Pt3Mn4 (R3), at 10 GPa by HSE06 (remark: not the ground state) → computed energy gap 0.00 eV
AgHgCdSiS4 (I-4) by BLYP → DOS within ~0.2 eV of EF 0.529 states/eV per atom
Pb5Si4C3 (Pm) by PBEsol → V/N 22.7 Å³ per atom
TaMoRu2Ni2Si6 (Cm), +1% uniaxial strain along [001] by PBEsol → V/N 14.8 Å³ per atom